Simulation summary

antifluorite Mg2Si, biaxially strained by +1% in the (111) plane by DFT (PBEsol) → energy difference ΔE with respect to the unstrained lattice 1.698 meV atom⁻¹, mean in-plane stress σ∥ (positive = tensile) 1.277 GPa
Mg3BN3 (P4/mmm) by r2SCAN meta-GGA (remark: without LO-TO splitting) → highest phonon wavenumber at q = 0 (without LO–TO splitting) 1778 cm^-1